First-principles data

formula, symmetry, theory, remark, highest Γ-point phonon frequency [cm^-1]
RuV₂, "P3̄m1, no. 164", PET-OMat-S (machine-learned potential), without LO-TO splitting, 273